Computed values

Formula	Symmetry	Case	Functional	First-shell N bond distance (max.) [Å]	Relative volume change [%]
orthorhombic GaAl<sub>2</sub>N<sub>3</sub>	Imm2	at p = 5 GPa	r2SCAN	1.942	-2.293